{"compound": "Sr₆MgPdHg₂", "space_group": "Immm, no. 71", "method": "DFT (r2SCAN)", "atomic volume [A^3/atom]": 36.1}
{"compound": "MgTi₈H₇", "space_group": "P3̄m1, no. 164", "method": "DFT (PBE)", "atomic volume [A^3/atom]": 10.5}